Computed values

Ag$_{4}$GeSiTe$_{6}$ (Cm, monoclinic) by vdW-DF2 (remark: doubtful: it includes the strain energy of another functional's geometry) -> energy of mixing from Ag2GeTe3 and Ag2SiTe3 in the Imm2 structure -2.462 meV/atom